Calculated properties

Within r2SCAN, a neutral silicon vacancy (next to 5 Mo, 1 Si and 3 Zr) in Mo3Zr2Si4 [P21/c] (36-atom supercell) is found to have an electronic DOS in a window of about ±0.4 eV centered on the Fermi energy of 0.542 states/eV per atom.
Within PBEsol, Nb7C3N4 [P-6m2] is found to have an electronic DOS in a window of about ±0.4 eV centered on the Fermi energy of 0.452 states/eV per atom, a Hill-averaged shear modulus G_H of 185.8 GPa, a VRH-averaged elastic modulus E of 465.5 GPa, an elastic tensor component C11 of 551.4 GPa, an elastic tensor component C12 of 207.9 GPa and an elastic tensor component C13 of 128.8 GPa.
Within r2SCAN, a neutral Zr vacancy in ZrCu4Zn [F-43m] (24-atom cell) is found to have an electronic DOS in a window of about ±0.4 eV centered on the Fermi energy of 0.467 states/eV per atom.
YSrO4 [C2/m] was studied in HSE06 (remark: doubtful: it relaxed to a cell whose proportions differ from the given one's by over 8%), where its electronic DOS in a window of about ±0.4 eV centered on the Fermi energy equals 0.102 states/eV per atom.
Within optPBE-vdW, a tin-for-indium substitution (site 1 of 2) in In2Cu2Ni2TiHf [P-4m2] (sublattice concentration 1/8) is found to have an electronic DOS in a window of about ±0.4 eV centered on the Fermi energy of 0.445 states/eV per atom.
NbV3Au2 [Amm2] was studied in optB88-vdW, where its electronic DOS in a window of about ±0.4 eV centered on the Fermi energy equals 0.850 states/eV per atom.
An iodine-for-selenium substitution (site 2 of 4) in 4Hc-tantalum(IV) selenide [P63mc] (sublattice concentration 1/24) was studied in OFR2, where its electronic DOS in a window of about ±0.4 eV centered on the Fermi energy equals 0.648 states/eV per atom.
A neutral selenium vacancy (next to 1 Ge, 2 In and 1 Sn) in SnGeIn4Se8 [R3m] (28-atom supercell) was studied in HSE06, where its electronic DOS in a window of about ±0.4 eV centered on the Fermi energy equals 0.228 states/eV per atom.
Within r2SCAN+SOC, S substituting for Te in Sc6CrTe2 [P-62m] (1 in 6) is found to have an electronic DOS in a window of about ±0.4 eV centered on the Fermi energy of 0.733 states/eV per atom.
A neutral tantalum vacancy in Ta2CaBaO6 [P4/mmm] (40-atom supercell) was studied in PBEsol, where its electronic DOS in a window of about ±0.4 eV centered on the Fermi energy equals 0.139 states/eV per atom.
Within PBEsol, a nickel-for-ruthenium substitution in Pd7Ru [Fm-3m] (sublattice concentration 1/4) is found to have an electronic DOS in a window of about ±0.4 eV centered on the Fermi energy of 1.625 states/eV per atom.
Within r2SCAN, an iodine-for-tellurium substitution in BiY2Te [R-3m] (sublattice concentration 1/7) is found to have an electronic DOS in a window of about ±0.4 eV centered on the Fermi energy of 0.451 states/eV per atom.
A neutral zirconium vacancy in FeMnZrHf [F-43m] (32-atom supercell) was studied in PBEsol, where its electronic DOS in a window of about ±0.4 eV centered on the Fermi energy equals 1.075 states/eV per atom, its spin polarization near the Fermi level equals -45.01 %, its M_tot per cell equals 8.43 Bohr magnetons and its highest spin moment of any atom equals 1.193 Bohr magnetons.
Within HSE06, Cu4ScP2 [P42/mnm] is found to have an electronic DOS in a window of about ±0.4 eV centered on the Fermi energy of 0.193 states/eV per atom.
Within r2SCAN, a neutral In-on-Sr antisite (next to 4 Au and 12 In) in Sr2AuIn7 [P4mm] (30-atom cell) is found to have an electronic DOS in a window of about ±0.4 eV centered on the Fermi energy of 0.308 states/eV per atom.
Within PBEsol, neutral interstitial palladium in AuPdCs2O4 [Amm2] (32-atom supercell) is found to have an electronic DOS in a window of about ±0.4 eV centered on the Fermi energy of 0.452 states/eV per atom.